Simulation summary

Hf2TiS4Se2 (Cm), +1% biaxial strain in the (001) plane | MS-PBEl | computed E_gap: 0.60 eV